Computed values

monoclinic HfO2 (P21/c), C on O's site next to Ca on Hf's site, in its lowest form at each charge
functional: DD-r2SCAN
remark: not checked against measurements
trap level Et − Ev (-/0): 3.94 eV
dε(0/-1)/dP, referenced to the VBM: 3 meV/GPa
shift per unit pressure of the (0/-1) trap depth measured from the conduction band edge, EC − ET: 5 meV/GPa

diamond-cubic Ge (Fd-3m, #227), Si on a lattice site complexed with N on a lattice site (Si_Ge–N_Ge), at the measured lattice, charge 0, spin 1/2, about Cs symmetry
functional: PBEsol on HSE06 geometries
combined contribution of all germanium atoms to the net spin magnetisation: 0.92 electrons
combined contribution of all nitrogen atoms to the net spin magnetisation: 0.07 electrons
combined contribution of all silicon atoms to the net spin magnetisation: 0.02 electrons

Fd-3m Ge_(1−x)Cd_x with x = 1.56% (6.8×10²⁰ substitutional Cd atoms per cm³), periodic array of neutral dopants, at the undoped r2SCAN lattice, no spin-orbit coupling, conduction band edge taken at L
functional: HSE06 on r2SCAN geometries
remark: this method missed its lab check
shift of the absorption edge to higher energy in the dopant-free host with the same number of holes in jellium: 0.837 eV
m*h,opt of the undoped host at matched carrier density with jellium compensation: 0.315 m_e
unscreened free-carrier plasma energy of the dopant-free host under p-type jellium doping to the same carrier concentration: 2.45 eV

orthorhombic RhSi (Pnma, #62), Mn replacing Rh (Mn_Rh), rich limits set by the pure elements or spontaneous vacancies, ignoring other compounds
functional: PBEsol on r2SCAN geometries
remark: not checked against measurements
defect formation energy of dissolved Mn, Rh-rich chemical potentials, bulk Mn reference: 1.36 eV
defect formation energy of dissolved Mn, Si-rich chemical potentials, bulk Mn reference: -0.41 eV

hydroxylated α-cristobalite SiO2(101) (single silanols, 4.9 OH/nm²), reaction O-GeF3* + H2O → O-GeF2(OH)* + HF (co-reactant's ligand exchange; following O-H* + GeF4 → O-GeF3* + HF; the grafted Ge is bonded to one O of the surface), 1.63 nm² cell
functional: HSE06-D3(BJ)//r2SCAN+rVV10
remark: not checked against measurements
reactant adsorption energy (negative if bound): -0.68 eV
E(separated products) − E(separated reactants): -0.07 eV
ΔE (separated reactants → adsorbed products, before desorption): -0.72 eV
ΔE_des (gaseous product): 0.65 eV

gas-phase ligand-exchange reaction SiH2ICH2CH3 + Zn(C2H5)2 → SiH2(CH2CH3)2 + Zn(C2H5)I
functional: transition-state theory with Eckart tunneling on ωB97M-V//ωB97X-D3(BJ)
remark: not checked against measurements
decadic logarithm of the fraction of reactive collisions in the infinite-pressure limit at 100 °C: -18.4
decadic logarithm of the fraction of reactive collisions in the infinite-pressure limit at 200 °C: -16.0
decadic logarithm of the fraction of reactive collisions in the infinite-pressure limit at 300 °C: -14.4
decadic logarithm of the fraction of reactive collisions in the infinite-pressure limit at 400 °C: -13.3

clean GaP(110), reaction GeH4(g) → GeH3* + H* (dissociative adsorption; GeH3 goes to the Ga atom and H to the P atom) at two bonded surface atoms (bare Ga and bare P), 1.25 nm² cell
functional: r2SCAN+rVV10
remark: its k-points omit Γ, so the gap may be too wide
ε_HOMO of the starting slab relative to the vacuum level: -5.79 eV
lowest unoccupied energy level of the starting slab with respect to vacuum: -3.92 eV

CaTiO3 perovskite, 1 Ca replaced by K and 1 Ti replaced by Nb, 8 formula units, one quasi-random cell, stress-free
functional: HSE06 on r2SCAN+rVV10 geometries
remark: not checked against measurements; the perovskite cell's tilts and polarity may come from its cation order
ΔE vs. 0.875 CaTiO3 (perovskite) + 0.125 KNbO3 (perovskite): 81.9 meV per formula unit

a-InGaO (In:Ga = 1:2), O atom (bonded to 2 In and 2 Ga; 3.29 Å from the defect) at interstitial H (charge -1; as a hydroxyl; nearest metals Ga at 2.4 Å, In at 2.6 Å, Ga at 2.7 Å, Ga at 2.8 Å and Ga at 3.1 Å)
functional: r²SCAN
remark: such values missed their lab check; a learned potential made the glass; metals trap two of the electrons, and in HSE06 such forms are almost never as stable as charge +1; includes a lasting rearrangement of the glass
¹⁷O quadrupole coupling C_Q (eQV_zz/h): -3.44 MHz
asymmetry ηQ of the quadrupole coupling tensor: 0.62

O interstitial in amorphous In-Ga-Zn-O (In:Ga:Zn = 1:3:6), at a site where it rests at charge 0 as a peroxide ion, with O bonded to Zn at 1.92 Å, Zn at 1.95 Å, Zn at 2.24 Å, and O bonded to Zn at 1.98 Å, Zn at 2.10 Å
functional: HISS
remark: a learned potential made the glass; not checked against measurements, and a related check on crystals missed; a single hole may be bound too weakly; one site in one model; includes a lasting rearrangement of the glass
trap depth Ec − Et (-/0): 1.80 eV
trap level Et − Ev (-/0): 1.97 eV

Sn on Si's site near the interface of SiO2 on the polar faces of 4H-SiC, 1.2 Å into the amorphous SiO2 from interface 2, the C face, (000-1), of 4H-SiC against SiO2, at a site bonded to 1 C + 3 O
functional: HSE
remark: one site in one model; includes a wider rearrangement of the stack; its depth differs with its charge; this method missed its lab check; includes rebonding
optical charge-transition level from charge -1 to 0, relative to the 4H-SiC VBM: 0.68 eV
E_relax after vertical transition (-1 → 0): 1.81 eV
ΔQ between the relaxed geometries of charge states 0 and -1: 18.1 amu^½ Å

clean palladium (111) surface, reaction AlMe3 → AlMe2* + Me* (dissociative adsorption), 1.05 nm² cell
functional: r2SCAN+rVV10
remark: this method missed its lab check on barriers; r2SCAN+rVV10's magnetism here may be an artefact
activation barrier from the adsorbed state: 0.07 eV
transition state energy with respect to the isolated reactants: -2.13 eV
reverse reaction barrier: 0.29 eV

hexagonal TaN (P-62m, #189), Mg hopping between interstitial positions
functional: RPBE on r2SCAN geometries
remark: not checked against measurements; may not be converged with the cell's size
transition-state solution energy of Mg, highest saddle, vs. elemental bulk Mg: 10.23 eV

interstitial H near the interface of orthorhombic HfO2(100) on amorphous SiO2, 6.4 Å into the amorphous SiO2 from interface 1, bonded to 1 O at charge +1, bonded to 1 Si at charge -1
functional: HISS
remark: one site in one model; the H stays a proton, with its electrons on the stack's own atoms; its depth differs with its charge; the same calculation in HSE06 missed its lab check
effective Hubbard correlation energy U of the defect at charge 0: -0.95 eV

bare Cu(100), Si atom (in H8NSi3; bonded to 2 H and N, and to 4 Cu of the surface) of reacted trisilylamine (split into H8NSi3 (on Cu) and H (on Cu)), coverage 0.99 per nm²
functional: RPBE ΔSCF on r2SCAN+rVV10 geometries
remark: its lab check passed, but had no case like this; other products may be lower
Si 2p3/2 binding energy (referenced to the Fermi level, calibrated to one measured line): 100.41 eV

the gas-phase protolysis VOCl3 + HI → VOCl2I + HCl
functional: ωB97X-D3(BJ)
V–Cl bond distance (reacting bond, first reactant): 2.12 Å
BO_Mayer(V–Cl) of the reacting bond in reactant 1: 1.12
Hirshfeld stockholder charge of the first reactant's vanadium atom: 0.45 e
length of the reacting H–I bond in the second reactant: 1.61 Å
Mayer's bond order for the reacting hydrogen-iodine bond in the second-listed reactant: 0.99

reaction Ir(EtCp)(chd)* → Ir(cyclo[CH2CHCHCHCHCH])(EtCp)* + H* on Ir(111), chd: 1,3-cyclohexadiene
functional: harmonic transition-state theory on RPBE//rev-vdW-DF2
remark: an adsorbate's ring lies on the surface, and has nearly left its metal
log10 of the reverse rate constant in s⁻¹ at 300 °C, per site at unit coverages: -0.3

amorphous Al2O3 between TiN(001) electrodes, Al atom (bonded to 3 O at 1.84 to 1.87 Å; 1.6 Å from the defect's centre; 3.6 Å into the amorphous Al2O3 from the electrode's outer plane) at an O vacancy (2.2 Å into the amorphous Al2O3 from the electrode's outer plane) in a stack
functional: PBEsol ΔSCF on r2SCAN geometries
remark: atoms' shifts narrowly missed their lab check; one small model of the interface; the stack has a lower, rebuilt form; the oxide's binding energies are probably too high
Al 2p BE (vs. EF, calibrated to one measured line): 75.27 eV

amorphous In-Ga-Zn oxide (In:Ga:Zn = 3:2:1), In atom (with a share of the trapped electrons; neighbours O at 2.15, 2.17, 2.29 and 2.44 Å; nearest metal Zn at 2.75 Å; 3.81 Å from the defect) at interstitial H (charge -1; as a hydroxyl; nearest metals Zn at 2.4 Å, Ga at 2.4 Å, Ga at 2.5 Å, Ga at 2.7 Å and In at 2.9 Å)
functional: r²SCAN
remark: such values missed their lab check, which had only other elements; a learned potential made the glass; metals trap two of the electrons, and in HSE06 such forms are almost never as stable as charge +1; includes a lasting rearrangement of the glass
¹¹⁵In NQCC (C_Q): -234 MHz
asymmetry ηQ of the quadrupole coupling tensor: 0.12

a-InZnO (In:Zn = 1:3), H atom (neighbours In at 1.73 Å (which has 5 O), Zn at 1.73 Å (3 O); nearest O at 2.23 and 2.53 Å) at an O vacancy with one H 3.4 Å away (charge -1; as H on metal; the missing O was bonded to 3 In and 1 Zn; the metals nearest to the vacant site are In at 1.7 Å, Zn at 2.0 Å, Zn at 2.2 Å, Zn at 2.7 Å and Zn at 3.0 Å)
functional: r²SCAN
remark: such values missed their lab check, which had only other elements; a learned potential made the glass; it may ionize in a larger cell; metals trap two of the electrons, and in HSE06 such forms are almost never as stable as charge +1
²H quadrupole coupling constant C_Q: 0.082 MHz
asymmetry ηQ of the quadrupole coupling tensor: 0.19

diamond cubic Si (Fd-3m, #227), Zn on a lattice site complexed with S on a lattice site (Zn_Si–S_Si), charge +1, spin 1/2, about Cs symmetry, nucleus: Si with 4 Si at 2.35 to 2.36 Å, 3.81 Å from the atom with the most spin, mean of 2 alike, the lower in isotropic coupling's size of 2 such
functional: r2SCAN on HSE06 geometries
remark: probably depends on the cell's size; the isotropic part lacks core polarization
²⁹Si isotropic hyperfine coupling constant: -5.07 MHz
axial component b of the ²⁹Si hyperfine tensor (A∥ = a + 2b): -2.25 MHz

aqueous W–O cleavage intermediate of WO2(OH)-OWO2OH (cluster model for WO3) with H3PO4 as the attacking reagent, 3 further explicit waters, etchant at 1 mol/L, a path on which the metal first binds the new group; at this point: with the bond whole and a new group other than water on the metal
functional: B3LYP-D4/C-PCM
W–O distance to the leaving group: 1.857 Å

one Cl atom on suspended monolayer h-BN containing a six-atom single-ring pore edged by 6 atoms, each terminated with one H, where it lands
functional: r2SCAN+rVV10
absolute height relative to the sheet midplane: 1.59 Å
partial charge on Cl (Bader): -0.64 e
atomic magnetic moment of Cl, integrated over the PAW sphere: 0.11 Bohr magnetons
closest Cl···B contact distance between guest and sheet: 1.91 Å
maximum atomic displacement in the sheet: 0.64 Å
total magnetic moment μ_tot (spin contribution): 1 Bohr magnetons

decomposition of Si3H8* into SiH3SiH2SiH2* and H* over Si-terminated C54 TiSi2(111) with C6H6 preadsorbed at 1.7 × 10¹⁴ cm⁻², 1.82 nm² cell
functional: harmonic transition-state theory on r2SCAN+rVV10//rev-vdW-DF2
remark: the same calculation in rev-vdW-DF2 missed its lab check on clean surfaces' barriers; an adsorbed state may be short-lived; the saddle is mainly another motion than the bond's breaking; may be too fast, as any rise to the separated fragments isn't counted
log10 of the reverse rate constant in s⁻¹ at 300 °C, per site at unit coverages: 8.4

extra W atom in OSG (SiCOH) with a CH3:Si ratio of 1:3, charge 0, mean over cells
functional: r²SCAN
remark: the glass is a bond-switching model
Bader net charge qB of W at the initial site of the migration path: 1.57 e
total magnetisation at the starting point of the migration path: 2 Bohr magnetons
minimum W–neighbour separation at the beginning of the migration path: 1.70 Å
distortion energy of the amorphous matrix in the initial state of migration: 10.02 eV

Si dangling bond (backed by three C) with the Si replaced by P, near the interface of Al2O3 on 4H-SiC(0001), 0.9 Å into the 4H-SiC from interface 1, the Si face, (0001), of 4H-SiC against Al2O3
functional: HISS
remark: one site in one model; the same calculation in HSE06 missed its lab check
(+2/+1) charge transition level above the VBM of 4H-SiC: 0.12 eV
(+1/0) charge transition level above the VBM of 4H-SiC: 0.99 eV

near-interface Ga vacancy with 2 added H in an amorphous Al2O3/amorphous InGaZnO4 stack, 2.2 Å into the amorphous InGaZnO4 from interface 1
functional: HISS
remark: one site in one model; includes a wider rearrangement of the stack; not checked against measurements
reaction energy of passivation with H2 as the atomic reservoir, EF at midgap of amorphous InGaZnO4 (negative if exothermic): -4.25 eV

amorphous Ga-Zn oxide (Ga:Zn = 2:1), Ga atom (neighbours O at 1.88, 1.89, 1.91 and 2.34 Å; H at 1.58 Å; nearest metal Zn at 2.75 Å; 1.58 Å from the defect) at interstitial H (charge -1; as H on metal; nearest metals Ga at 1.6 Å, Zn at 1.9 Å, Ga at 3.0 Å, Ga at 3.3 Å and Ga at 3.6 Å)
functional: HSE06 on r2SCAN geometries
remark: such values missed their lab check; a learned potential made the glass; usually not the lowest form at this charge; includes a lasting rearrangement of the glass
⁷¹Ga C_Q: -16.3 MHz
asymmetry ηQ of the quadrupole coupling tensor: 0.72

RuAl (Pm-3m), randomly placed Mg atoms on Ru sites, 11.8 per 100 lattice sites, or 24% of the Ru sites, atoms at rest, averaged over directions
functional: LDA + Kubo-Greenwood on PBEsol geometries
residual resistivity ρ0: 112 μΩ·cm
residual resistivity per unit defect concentration: 9.5 μΩ cm per % of sites

amorphous In-Ga-Zn-O (In:Ga:Zn = 4:1:1), O atom (bonded to 2 In, 1 Ga and 1 Zn; 3.70 Å from the defect) at an O vacancy holding one H (charge +1; as H on metal; the missing O was bonded to 2 In, 1 Ga and 1 Zn; nearest metals Ga at 1.6 Å, Zn at 2.1 Å, In at 2.4 Å, In at 2.5 Å and Ga at 3.2 Å)
functional: r²SCAN
remark: such values missed their lab check; a learned potential made the glass
¹⁷O quadrupole coupling C_Q (eQV_zz/h): -1.61 MHz
asymmetry ηQ of the quadrupole coupling tensor: 0.10

a-InGaO (In:Ga = 2:1), O atom (bonded to 2 In and 1 Ga; 3.61 Å from the defect) at interstitial H (charge -1; as H on metal; nearest metals Ga at 1.7 Å, In at 1.9 Å, In at 2.9 Å, In at 3.2 Å and Ga at 3.6 Å)
functional: r²SCAN
remark: such values missed their lab check; a learned potential made the glass; usually not the lowest form at this charge
¹⁷O quadrupole coupling C_Q (eQV_zz/h): 5.50 MHz
asymmetry ηQ of the quadrupole coupling tensor: 0.27

polar orthorhombic (Pca21) ZrO2 with Mg on 3.12% of the cation sites and Ta on 6.25% of the cation sites, stress-free, one quasi-random Zr29Ta2MgO64 cell, uniform polarization reversal through the tetragonal structure
functional: r2SCAN+rVV10
average volume per cation in the transition-state structure: 33.76 Å^3
theoretical band gap Eg (at the transition state): 4.35 eV